r2SCAN+U predicts that NiTeO3·H2O [No. 40] has a net magnetic moment of 0.00 μB/atom.

DFT-PBE predicts that CeCo2B6 [No. 71] has a net magnetic moment of 0.00 μB/atom.